Within rev-vdW-DF2//r²SCAN+rVV10, the reaction HfCl4 → HfCl3* + Cl* at a full inhibitor layer of butanal (bound by butanal → C4H7O* + ½ H2; 5.6 per nm²), less one molecule per cell, on bare TiN(100) (1.78 nm² cell) (remark: not checked against measurements; from a constrained structure, not a true saddle; other bonds change too) is found to have an ETS − E(separated reactants) of -0.19 eV and a shift of the transition-state energy by the inhibitor, inhibited less uninhibited surface, each at its best site of 1.48 eV. Within ωB97M-V/SMD//B3LYP-D4, aqueous Sn-O scission with OH⁻ as the etching species (Sn(OH)3-OSn(OH)3 cluster for SnO2) (4 additional explicit water molecules, 1 M etchant, hydrolysis) (remark: this method missed its lab check; includes the metal's uptake of water; the metal may hold too few waters; forms with a further bridge, which can be much lower, were left out) is found to have a ΔGRC relative to isolated reactants (T = 25 °C) of -135.5 kJ/mol, a G(TS) − ΣG(isolated reactants) for Sn–O bond cleavage at 25 °C of -91.5 kJ/mol and a relative free energy of the product complex (PC) at 25 °C, with the sum of the isolated reactants set to zero of -101.9 kJ/mol.